First-principles data

Crystal	Symmetry	Case	Method	Result
WSeTe	Pm	sheet, 1 layer	GLLB-SC	theoretical smallest direct gap 1.693 eV
monoclinic C₄CaMgO₁₂Sr₂	Pm	-	PBE	transverse speed of sound in a polycrystal 2.853 km/s; elastic Debye temperature 414.2 K